Computed values

Mg3CdZn2S6 (Cm), Bi substituting for Mg (site 1 of 3), 1 in 9 by DFT-LDA → total spin magnetic moment of the cell 0.999 μ_B, largest atomic spin magnetic moment 0.303 μ_B
CuCNS (P63mc, #186), vanadium-on-Cu substitution, 1-in-8 replacement by TASK → total spin magnetic moment of the cell 4 μ_B, largest atomic spin magnetic moment 2.917 μ_B
ε-In2S3, Na-on-In substitution (Na_In), 1-in-12 replacement by MGGAC → total spin magnetic moment of the cell 2.016 μ_B, largest atomic spin magnetic moment 0.344 μ_B
W3MoS5Te3 (Pm), neutral S vacancy (site 5 of 5), 24-atom cell by r²SCAN+rVV10 (remark: doubtful) → total spin magnetic moment of the cell 0.125 μ_B, largest atomic spin magnetic moment 0.135 μ_B
AlScLu2O6 (R3, #146), neutral Lu-site vacancy (V_Lu) (site 1 of 2), 40-atom host supercell by PBEsol+SOC → total spin magnetic moment of the cell 2.946 μ_B, largest atomic spin magnetic moment 0.262 μ_B, maximum on-site orbital magnetic moment (absolute value) 0.083 μ_B
FeK2O6I (Fm-3m, #225), neutral Fe-site vacancy (V_Fe), 40-atom host supercell by r²SCAN+rVV10 (remark: not the ground state) → total spin magnetic moment of the cell 18 μ_B, largest atomic spin magnetic moment 4.012 μ_B
fergusonite NbLaO4, Pd-on-Nb substitution (Pd_Nb), 1-in-4 replacement by GGA-PBEsol → total spin magnetic moment of the cell 1 μ_B, largest atomic spin magnetic moment 0.289 μ_B
CmO2 (Fm-3m, #225), Cl-on-O substitution (Cl_O), 1-in-16 replacement by r²SCAN → total spin magnetic moment of the cell 49 μ_B, largest atomic spin magnetic moment 6.042 μ_B
Hg3Cd3S4Se2 (P3m1, #156), As-on-Se substitution (As_Se) (next to 4 Cd), 1-in-6 replacement by HSE (remark: doubtful) → total spin magnetic moment of the cell 0.000 μ_B, largest atomic spin magnetic moment 0.000 μ_B
MgSiO3 post-perovskite (Cmcm, #63), Cr-on-Si substitution (Cr_Si), 8.33% Cr substitution by r²SCAN → total spin magnetic moment of the cell 2 μ_B, largest atomic spin magnetic moment 1.826 μ_B
KNaMg2P2 (P4mm), neutral P vacancy (site 2 of 2), 24-atom cell by PBEsol+D3(BJ) (remark: doubtful) → total spin magnetic moment of the cell 0.000 μ_B, largest atomic spin magnetic moment 0.000 μ_B
LiCl2 (P-1, #2), Mg-on-Li substitution (Mg_Li), 1-in-8 replacement by r²SCAN → total spin magnetic moment of the cell 0.997 μ_B, largest atomic spin magnetic moment 0.404 μ_B
VBa3O5 (I4/mcm, #140), neutral Ba interstitial (Ba_i), 36-atom host supercell by optPBE-vdW → total spin magnetic moment of the cell 5.998 μ_B, largest atomic spin magnetic moment 1.505 μ_B
Sn2ZnNa2S6 (Fdd2, #43), Sb-on-Sn substitution (Sb_Sn), 1-in-8 replacement by r²SCAN (remark: doubtful) → total spin magnetic moment of the cell 0.500 μ_B, largest atomic spin magnetic moment 0.148 μ_B
wurtzite CdS (P63mc, #186), Ti-on-Cd substitution (Ti_Cd), 25% Ti substitution by WC → total spin magnetic moment of the cell 1.959 μ_B, largest atomic spin magnetic moment 1.715 μ_B
Al7NAs6 (R3, #146), neutral Al-site vacancy (V_Al) (site 3 of 3), 42-atom host supercell by r²SCAN (remark: doubtful: the moment doesn't fit the electron count, so bands are partly filled on this k-mesh) → total spin magnetic moment of the cell 1.5 μ_B, largest atomic spin magnetic moment 0.292 μ_B
wurtzite GaAs (P63mc), Ca substituting for Ga, 1 in 18 by r²SCAN (remark: doubtful) → total spin magnetic moment of the cell 0.250 μ_B, largest atomic spin magnetic moment 0.023 μ_B
Al3Ga2In2N7 (Cm, #8), Mg-on-Al substitution (Mg_Al) (site 3 of 3), 1-in-6 replacement by DD-r²SCANH (remark: doubtful) → total spin magnetic moment of the cell 1 μ_B
chalcopyrite MgSiP2, Na-on-Mg substitution (Na_Mg), 1-in-16 replacement by r²SCAN (remark: doubtful: the moment doesn't fit the electron count, so bands are partly filled on this k-mesh) → total spin magnetic moment of the cell 0.756 μ_B, largest atomic spin magnetic moment 0.073 μ_B
LuRbO2 (P63/mmc, #194), neutral Lu-site vacancy (V_Lu), 32-atom host supercell by DFT-LDA → total spin magnetic moment of the cell 2.948 μ_B, largest atomic spin magnetic moment 0.351 μ_B
palmierite-type V2Sr3O8, Rb-on-Sr substitution (Rb_Sr) (6-fold site), 1-in-12 replacement by optPBE-vdW → total spin magnetic moment of the cell 1 μ_B, largest atomic spin magnetic moment 0.060 μ_B
WMn2Ba3O9 (P-3m1, #164), neutral Li in an interstitial position (Li_i), 30-atom host supercell by r²SCAN+rVV10 → total spin magnetic moment of the cell 17 μ_B, largest atomic spin magnetic moment 3.742 μ_B
α-quartz SiO2 (P3221), Au substituting for Si, 16.7% Au by AM05 → total spin magnetic moment of the cell 1 μ_B, largest atomic spin magnetic moment 0.205 μ_B
sodalite-type Al6Ca4O13, Sn-on-Al substitution (Sn_Al), 1-in-12 replacement by DFT-LDA (remark: doubtful: the moment doesn't fit the electron count, so bands are partly filled on this k-mesh) → total spin magnetic moment of the cell 0.750 μ_B, largest atomic spin magnetic moment 0.427 μ_B